According to RPBE//rev-vdW-DF2, Ru(tmm) adsorbed on Ru(0001) precovered with 11.8 O per nm² (1.02 nm² cell, tmm: trimethylenemethane) (remark: the same calculation in rev-vdW-DF2 missed its lab check on clean surfaces; it binds differently on the clean surface) has a change in adsorption energy from the clean surface (positive if weaker) of 0.86 eV.
At the rev-vdW-DF2 level, the HCOO adsorbate on the Rh(111) slab with a pre-existing adlayer of 1.9 Cp rings/nm² (1.57 nm² cell) (remark: this method missed its lab check on clean surfaces; the clean surface's cell may differ in width) shows a change in adsorption energy from the clean surface (positive if weaker) of -0.11 eV.
According to optB88-vdW//rev-vdW-DF2, CHOH adsorbed on the Mo(110) surface precovered with 6.2 × 10^14 O atoms/cm² (1.12 nm² cell) (remark: the same calculation in rev-vdW-DF2 missed its lab check on clean surfaces; an adsorbed state may be short-lived) has a change in adsorption energy from the clean surface (positive if weaker) of 0.23 eV.
At the RPBE//rev-vdW-DF2 level, atomic oxygen adsorbed on iridium (111) with oxygen preadsorbed at 7.4 atoms/nm² (1.61 nm² cell) (remark: the same calculation in rev-vdW-DF2 missed its lab check on clean surfaces; the clean surface's cell may differ in width) shows a change in adsorption energy from the clean surface (positive if weaker) of 0.74 eV.